Calculated properties

We ran DFT-r2SCAN on iridium-193 Mössbauer spectra of orthorhombic IrV5 [Cmmm] and found that its iridium quadrupole splitting Δ is 3.94 mm/s, its iridium electric field gradient (V_zz) is 25.4 ×10²¹ V/m² and its Ir quadrupolar asymmetry parameter η_Q is 0.19.

When substitutional Mg on the Sc site in wolframite-type NbScO4 [P2/c] (at the chemical potential limit most favorable to the defect) is calculated with r2SCAN with HSE06 band edges (remark: further charges may be stable), the energy of defect formation with the Fermi level at the gap centre is 0.15 eV.

When monoclinic AuBiS2 [Cm] is calculated with r2SCAN+rVV10, the gold electric field gradient (V_zz) is -45.0 ×10²¹ V/m², the Au quadrupolar asymmetry parameter η_Q is 0.37, the magnitude of e²qQ/h at the Au site is 595 MHz and the Au NQR frequency ν_NQR (highest line) is 304 MHz.

When hexagonal Fe2Se3O9 [P6_3/m] is calculated with r2SCAN+SOC, the orbital magnetic moment of iron with spins along c is 0.016 μB and the orbital magnetic moment of iron with spins along the a axis is 0.017 μB.

We ran DFT-r2SCAN on the 197Au Mössbauer spectrum of Ba2PdAuIn4 [Amm2] and found that its gold quadrupole splitting Δ is 1.59 mm/s, its gold electric field gradient (V_zz) is 14.6 ×10²¹ V/m² and its Au quadrupolar asymmetry parameter η_Q is 0.43.

We ran DFT-r2SCAN on monoclinic Al7YN8 [Cm] (remark: signs depend on the cell's orientation) and found that its electro-optic coefficient r51 is 0.16 pm/V, its electro-optic coefficient r31 is -0.06 pm/V, its electro-optic coefficient r62 is -0.03 pm/V and its electro-optic coefficient r53 is 0.00 pm/V.

When substitutional Ti on the Mg site in cubic ordered Mg0.125Zn0.875Se [F-43m] is calculated with DD-RSH-CAM (remark: further charges may be stable), the zero-phonon line (ZPL) for hole capture at q = 0 is 1.72 eV, the relaxation energy for hole capture in charge state 0 is 0.34 eV, the ⟨ħω⟩ (h⁺ capture, initial q = 0) is 26 meV and the PL band width W(300 K) for hole capture by the 0 state is 0.32 eV.

When monoclinic SnAg2SrSe2S2 [C2] is calculated with r2SCAN+rVV10, the root-mean-square displacement of Ag along one axis at 0 K is 0.053 Å, the root-mean-square displacement of Sr along one axis at 0 K is 0.052 Å, the root-mean-square displacement of Sn along one axis at 0 K is 0.040 Å, the root-mean-square displacement of Se along one axis at 0 K is 0.047 Å and the root-mean-square displacement of S along one axis at 0 K is 0.058 Å.

We ran DFT-r2SCAN on cubic WSnO4 [P2_13] and found that its root-mean-square displacement of Sn along one axis at 0 K is 0.041 Å, its root-mean-square displacement of W along one axis at 0 K is 0.034 Å and its root-mean-square displacement of O along one axis at 0 K is 0.071 Å.

When rhombohedral Au6PtBa12 [R-3] is calculated with DFT-r2SCAN, the platinum electric field gradient (V_zz) is -9.62 ×10²¹ V/m², the Pt quadrupolar asymmetry parameter η_Q is 0.00, the gold electric field gradient (V_zz) is -14.0 ×10²¹ V/m², the Au quadrupolar asymmetry parameter η_Q is 0.71, the magnitude of e²qQ/h at the Au site is 185 MHz and the Au NQR frequency ν_NQR (highest line) is 99.8 MHz.

We ran r2SCAN with HSE06 band edges on substitutional Sn on the Bi site in trigonal Bi2SrO6 [P-31m] (chemical potential limit: equilibrium with host decomposition phases) and found that its formation energy in the +2 charge state with the Fermi level at the valence band maximum is 0.56 eV.

We ran r2SCAN+SOC on orthorhombic Fe4ZrHf2Si4 [Immm] and found that its m_orb(Fe) for M ∥ b is 0.077 μB.